{"compound": "Pt₇Cr", "space_group": "I4/mmm", "system": "+3% uniaxial strain along [001], other dimensions held", "method": "N12", "remark": "doubtful", "net magnetization [μB per atom]": 0.34}
{"compound": "Pd₃IrFe₄", "space_group": "P4/mmm", "method": "HSE06 hybrid DFT", "net magnetization [μB per atom]": 1.92}
{"compound": "L10 MnNi", "space_group": "P4/mmm", "system": "on the lattice of RuMn", "method": "WC", "net magnetization [μB per atom]": 0.00}
{"compound": "VW₃Se₈", "space_group": "P-6m2", "system": "+1.6% biaxial strain in the (10-10) plane", "method": "DFT-LDA", "net magnetization [μB per atom]": 0.07}
{"compound": "SnPt₂Mn", "space_group": "Fm-3m", "method": "DFT (PBEsol)", "net magnetization [μB per atom]": 1.01}
{"compound": "In₃Mn₂Y₃", "space_group": "P-62m", "method": "WC", "net magnetization [μB per atom]": 0.74}
{"compound": "GdOH", "space_group": "R-3m", "system": "-1.5% biaxial strain in the (0001) plane", "method": "HSE06 hybrid DFT", "net magnetization [μB per atom]": 2.33}
{"compound": "AlCoPt", "space_group": "P-62m", "method": "r2SCAN meta-GGA", "net magnetization [μB per atom]": 0.47}
{"compound": "Co₈WTiTa₂", "space_group": "P-4m2", "system": "at 8 GPa", "method": "N12", "net magnetization [μB per atom]": 0.13}
{"compound": "Mn₃Na₂Cl₈", "space_group": "R-3m", "system": "spins up-up-down", "method": "PBEsol+SOC", "net magnetization [μB per atom]": 0.38}
{"compound": "TaRuPb₂O₆", "space_group": "P4/mmm", "system": "+1% biaxial strain in the (110) plane", "method": "DFT (PBEsol)", "net magnetization [μB per atom]": 0.10}
{"compound": "Ni₃Ag₃Co₂", "space_group": "Amm2", "method": "HSE03", "net magnetization [μB per atom]": 0.79}
{"compound": "copper molybdate-III", "space_group": "P-1", "method": "HISS", "remark": "not the ground state", "net magnetization [μB per atom]": 0.17}
{"compound": "Al₃MnY₃SiGe", "space_group": "P-6", "system": "spins alternating (10-11) planes", "method": "HSE06 hybrid DFT", "net magnetization [μB per atom]": 0.00}
{"compound": "SnMnNa₂Se₄", "space_group": "I-4", "method": "TASK", "net magnetization [μB per atom]": 0.00}
{"compound": "nickel orthotitanate (Ni₂TiO₄)", "space_group": "Fd-3m", "method": "r2SCAN meta-GGA", "net magnetization [μB per atom]": 0.57}